Crystal; System; Theory; Remark; Density of states at the Fermi level in cation plane 7 [per eV per cation]; Density of states at the Fermi level in cation plane 8 [per eV per cation]
a shorted capacitor of wurtzite Al0.75Y0.25N (0001) between B-ended ZrB2(0001) electrodes; 8 cation planes thick, ordered alloy with zigzag chains of the rarer cation, AlB2-type ZrB2 strained to fit the film, abrupt single-domain model, planes counted from the interface that the polarization points away from; r²SCAN+rVV10; "not checked against measurements; the electrode is strained by up to 5.6%"; 0.0030; 0.024